When BaZnAuGa2 intermetallic [Imm2, #44] is calculated with vdW-DF2, the ΔE_f is -0.54 eV atom⁻¹.